Formula & Symmetry & Functional & Result \\
\hline
CaMnO$_{3}$ & R$\bar{3}$ & r2SCAN+U & average vibrational frequency of the calcium atoms 234 1/cm; average vibrational frequency of the manganese atoms 332 1/cm; average vibrational frequency of the oxygen atoms 443 1/cm \\
Gd$_{2}$GeI$_{2}$ & P$\bar{3}$m1 & r2SCAN+rVV10 & average vibrational frequency of the gadolinium atoms 101 1/cm; average vibrational frequency of the germanium atoms 156 1/cm; average vibrational frequency of the iodine atoms 81 1/cm \\
Rb2ZnGeSe4 & I-42m & r2SCAN+rVV10 & average vibrational frequency of the rubidium atoms 85 1/cm; average vibrational frequency of the zinc atoms 135 1/cm; average vibrational frequency of the germanium atoms 201 1/cm; average vibrational frequency of the selenium atoms 135 1/cm \\
LiHgPO₄ & P-42₁m & r2SCAN+rVV10 & average vibrational frequency of the lithium atoms 426 1/cm; average vibrational frequency of the mercury atoms 92 1/cm; average vibrational frequency of the phosphorus atoms 626 1/cm; average vibrational frequency of the oxygen atoms 491 1/cm \\
antiferroelectric orthorhombic PbHfO$_{3}$ & - & r²SCAN & average vibrational frequency of the lead atoms 71 1/cm; average vibrational frequency of the hafnium atoms 159 1/cm; average vibrational frequency of the oxygen atoms 374 1/cm \\
AgAlSeS & I2$_{1}$2$_{1}$2$_{1}$ & r²SCAN & average vibrational frequency of the silver atoms 68 1/cm; average vibrational frequency of the aluminum atoms 318 1/cm; average vibrational frequency of the selenium atoms 153 1/cm; average vibrational frequency of the sulfur atoms 257 1/cm \\
CrBe$_{2}$ & P6$_{3}$/mmc & r²SCAN & average vibrational frequency of the chromium atoms 242 1/cm; average vibrational frequency of the beryllium atoms 546 1/cm \\
YMgScS$_{4}$ & Imma & r²SCAN & average vibrational frequency of the yttrium atoms 151 1/cm; average vibrational frequency of the magnesium atoms 237 1/cm; average vibrational frequency of the scandium atoms 204 1/cm; average vibrational frequency of the sulfur atoms 234 1/cm \\
BiInIrO$_{6}$ & P$\bar{3}$1c & r²SCAN & ⟨ω$_{ph}$⟩ 320 1/cm; Debye temperature Θ$_{D}$ based on the mean phonon frequency ⟨ω⟩ 615 K; widest phononic band gap 26 1/cm; zero-point energy correction 59.6 meV/atom; gravimetric heat capacity at constant volume (298 K) 0.291 J g⁻¹ K⁻¹ \\
CuAlF$_{6}$ & R$\bar{3}$ & r²SCAN & average vibrational frequency of the copper atoms 289 1/cm; average vibrational frequency of the aluminum atoms 433 1/cm; average vibrational frequency of the fluorine atoms 343 1/cm \\
CaFe3O5 & Cmcm & r2SCAN+U & average vibrational frequency of the calcium atoms 231 1/cm; average vibrational frequency of the iron atoms 226 1/cm; average vibrational frequency of the oxygen atoms 407 1/cm \\
Ag$_{2}$CoCr$_{2}$S$_{6}$ & C2/m & r²SCAN & average vibrational frequency of the silver atoms 84 1/cm; average vibrational frequency of the cobalt atoms 246 1/cm; average vibrational frequency of the chromium atoms 226 1/cm; average vibrational frequency of the sulfur atoms 279 1/cm \\